DFT results

[r2SCAN] Cr3NAs (space group I4/mcm), (100) surface, 7.9 Å film (remark: doubtful): ⟨d_NN⟩ = 2.037 angstrom, film thickness measured between the outermost atomic centers = 7.420 angstrom, shortest nearest-neighbor distance = 1.864 angstrom
[r2SCAN] monoclinic AlGaB2P4 (010) (space group #8), 5.2 Å thick: ⟨d_NN⟩ = 2.050 angstrom, film thickness measured between the outermost atomic centers = 4.073 angstrom, shortest nearest-neighbor distance = 1.918 angstrom